structural model 2 of SiO2 on (001)-oriented Si, O atom (bonded to 2 Si at 1.61 to 1.62 Å with an angle of 170°; 2.3 Å from the defect's centre; 2.1 Å into the amorphous SiO2 from the interface) at an O vacancy (charge 0; 0.2 Å into the amorphous SiO2 from the interface) in a stack by HSE06 (remark: one small model of the interface) => intrinsic-atomic-orbital (IAO) charge of O (ground state) -0.93 e
SiO2 on Si0.75Ge0.25(001) strained to Si, O atom (bonded to 2 Si at 1.63 to 1.64 Å with an angle of 132°; 2.5 Å from the defect's centre; 2.8 Å into the amorphous SiO2 from the interface) at an O vacancy (charge 0; 2.7 Å into the amorphous SiO2 from the interface) in a stack by HSE06 (remark: one small model of the interface; the alloy is an ordered stand-in) => intrinsic-atomic-orbital (IAO) charge of O (ground state) -0.92 e
Al2O3/Al0.25Ga0.75N(0001), O atom (bonded to 3 Al at 1.82 to 1.95 Å; 5.2 Å from the defect's centre; 3.3 Å into the amorphous Al2O3 from the interface at the Ga face (0001) of Al0.25Ga0.75N) at an O vacancy (charge +2; 4.8 Å into the amorphous Al2O3 from the interface at the Ga face (0001) of Al0.25Ga0.75N) in a stack by HSE06 (remark: one small model of the interface; the glass has partly ordered; includes a wider rearrangement of the stack) => intrinsic-atomic-orbital (IAO) charge of O (ground state) -0.87 e
a-SiO2/a-InGaZnO4 stack, O atom (bonded to 2 Ga at 1.82 to 1.92 Å and 1 In at 2.18 Å; 5.1 Å into the amorphous InGaZnO4 from the interface) in a stack by HSE06 (remark: one small model of the interface) => intrinsic-atomic-orbital (IAO) charge of O (ground state) -0.81 e
a-Al2O3/a-InGaZnO4 stack, O atom (bonded to 1 Al at 1.81 Å and 2 In at 2.02 to 2.15 Å; 1.9 Å into the amorphous InGaZnO4 from the interface) in a stack by HSE06 (remark: one small model of the interface) => intrinsic-atomic-orbital (IAO) charge of O (ground state) -0.87 e
lanthanum-doped HfO2/SiO2 on (001) silicon, O atom (bonded to 2 Si at 1.63 to 1.67 Å with an angle of 135°; 3.5 Å from the defect's centre; 0.9 Å into the amorphous SiO2 from the Si/SiO2 interface at the channel's lower face) at a Si dangling bond (backed by three Si) (charge 0; spin moment 1 μB; 0.7 Å into the Si from the Si/SiO2 interface at the channel's lower face) in a stack by HSE06 (remark: one small model of the interface) => intrinsic-atomic-orbital (IAO) charge of O (ground state) -0.90 e
a-HfO2/a-InGaZnO4 stack, O atom (bonded to 1 In at 2.10 Å and 2 Hf at 2.14 to 2.25 Å; 0.4 Å into the amorphous InGaZnO4 from the interface) in a stack by HSE06 (remark: one small model of the interface) => intrinsic-atomic-orbital (IAO) charge of O (ground state) -0.88 e
amorphous HfO2 on amorphous Al2O3, O atom (bonded to 1 Al at 1.75 Å and 2 Hf at 2.01 to 2.56 Å; 3.1 Å from the defect's centre; 1.3 Å into the amorphous Al2O3 from the interface) at an O vacancy (charge 0; 0.5 Å into the amorphous Al2O3 from the interface) in a stack by HSE06 (remark: one small model of the interface) => intrinsic-atomic-orbital (IAO) charge of O (ground state) -0.81 e